180° ferroelectric domain wall lying in the (10-10) plane of wurtzite Zn0.500Mg0.500O, IDB* boundary (zigzag), random-alloy model with 216 sites, one configuration only / r2SCAN+rVV10 (remark: not checked against measurements) / domain wall energy: 160 mJ/m² / average activation energy per unit wall area for moving a flat domain wall by one step: 208 mJ/m²
Si(100)-(2×1) with two H per dimer, one on each dimer atom, butylphosphonic acid adsorbed, supercell area of 1.18 nm² / transition-state theory on ωB97M-V//r2SCAN+rVV10 (remark: not checked against measurements) / log10 of the rate coefficient for molecular desorption in s⁻¹ at 150 °C: 10.2 / log10 of the rate coefficient for molecular desorption in s⁻¹ at 250 °C: 11.8 / log10 of the rate coefficient for molecular desorption in s⁻¹ at 350 °C: 12.9
a 6-atom Mo cluster on α-cristobalite SiO2(101) with 4.9 NH2 per nm², lowest form found, unreacted with the surface / PBEsol (remark: the same calculation in r2SCAN+rVV10 missed its lab check; may include a change of the surface itself; rests on an intact structure that is metastable against reacting with the surface; the surface is metastable, as it has a lower form) / island binding energy per atom with respect to well-separated adatoms (> 0 if bound): 3.84 eV / ΔE for detaching one adatom to infinite separation on the surface: 5.27 eV / formation energy per atom relative to the bulk metal: 2.87 eV / cohesive energy per atom of the adsorbed cluster, including its bonding to the surface, vs. free atoms (positive = bound): 4.25 eV / fragmentation energy, N → 4 + 2 atoms, both fragments adsorbed: 4.47 eV / fragmentation energy, N → 3 + 3 atoms, both fragments adsorbed: 6.14 eV
Y-substituted AlN in the rocksalt structure (Y cation-site fraction 41.7%), cell and ions relaxed to zero stress, single Al28Y20N48 SQS cell / PBEsol (remark: not checked against measurements) / a-axis lattice parameter: 4.514 Å
Cl atom loss from gaseous ZnCl2(CO) to form ZnCl(CO) / r2SCAN-D4//ωB97X-D3(BJ) (remark: not checked against measurements; a ligand is only loosely held, with no true bond) / bond dissociation energy at 0 K: 4.46 eV
gas-phase reaction RhCp(CO)(PH3) → RhCp(CO) + PH3 / r2SCAN-D4//PBE0-D3(BJ) (remark: not checked against measurements; the program warned about an electronic state; a ground state's spin is unsure) / bond dissociation enthalpy at 298 K: 207.1 kJ mol⁻¹
F_O in amorphous In-Ga-Zn-O (In:Ga:Zn = 2:1:1), EF = E_CBM, μ referenced to ½F2 and ½O2 / HISS (remark: a learned potential made the glass; not checked against measurements; some sites trap no further electrons) / root-mean-square deviation of the formation energy from its site average, charge +1: 0.44 eV
clean (2×1)-reconstructed Si0.5Ge0.5(001) under −2.0% epitaxial strain, matched to Si, reaction Si2H6(g) → Si2H5* + H* (dissociative adsorption) at the two atoms of one dimer (bare Si and bare Si), surface supercell of 2.36 nm² / rev-vdW-DF2//r2SCAN+rVV10 (remark: r2SCAN+rVV10 missed its lab check on barriers; one random arrangement of the alloy) / ΔE‡ (from the adsorbed state): 0.23 eV / transition-state energy relative to the separated reactants: -0.29 eV / barrier for the reverse reaction: 1.95 eV / overall energy barrier (largest rise from any state to a later one): 0.23 eV
gas-phase protolysis Ir(EtCp)(chd) + N2H4 → Ir(NH2NH)(chd) + EtCpH, EtCpH: 1-ethylcyclopentadiene, chd: 1,3-cyclohexadiene / PW6B95-D3(BJ)//ωB97X-D3(BJ) (remark: the same calculation in ωB97M-V missed its lab check on transition metals' reaction enthalpies) / 298 K reaction enthalpy: 159.7 kJ mol⁻¹
gaseous SnCl3(NSi2H6), name: trichloro(disilylamido)tin / ωB97M-V//ωB97X-D3(BJ) / change in anion energy upon geometry optimization from the neutral structure: -1.44 eV
isolated neutral Sn–Ta diatomic system, lowest state identified, atoms colliding head-on, vs. initial relative kinetic energy / scalar-relativistic MP2 (remark: not checked against measurements; lacks spin-orbit coupling, which matters here; less sure, as one determinant describes the pair poorly) / minimum internuclear distance at a collision energy of 10 eV: 1.756 Å / minimum internuclear distance at a collision energy of 30 eV: 1.521 Å
gas-phase dissociation MoCp(allyl)⁻ → Mo(allyl) + Cp⁻ / ωB97M-V//ωB97X-D3(BJ) (remark: not checked against measurements; a ground state's spin is unsure) / fragmentation energy at 0 K: 3.25 eV